Computed values

Formula; Space group; Case; Theory; Remark; Result
Cu₃Y₂Ca; P4/mmm; (103)-oriented surface, terminated by Cu over CaY₂Cu; DFT-r2SCAN; -; scalar surface stress ½ Tr f (positive if tensile) 0.8 N/m
RhSbAs; P2₁/c; point defect Ge_As; DFT-HSE06; -; "E(-/0) - E_VBM 0.00 eV; E_CBM - E(-/0) 0.59 eV"
h-boron nitride; -; point defect V_B; DFT-HSE06; "v_B(-3) may not be converged; v_B can rearrange into a lower defect; shallow levels aren't counted"; lower limit of the stable charge-state range -3 e
MgCd7Te8; F-43m; (210) surface, ending in half a plane of Te over 4 Cd and, on the other side, ending in half a plane of Te over MgCd3; r2SCAN+rVV10; -; "surface energy γ̄ (mean of top and bottom surfaces) 0.58 J m-2; height of occupied surface states above the valence-band maximum (VBM) 0.87 eV; mean surface stress (fxx + fyy)/2 (tension positive) 0.2 N/m"